Simulation summary

Calculations on C at the coincidence interface of Cu(111) with C-terminated 3C-SiC(-1-1-1) (site of lowest segregation energy, one solute atom per 0.72 nm², near-coincidence match of 13:9 surface cells, in-plane rotation 13.9°, misfit accommodated by straining SiC -1.4% and -1.4%) with r²SCAN (remark: an idealized interface, with no sites tried inside the SiC) yield a local magnetic moment of the C solute from Hirshfeld analysis of 0.00 μB and a Voronoi cell volume of the C solute of 8.0 Å^3.